DFT results

According to r2SCAN+rVV10, Cl<sub>4</sub>ErK (space group C2/c) has an electron band mass of 3.20 m₀.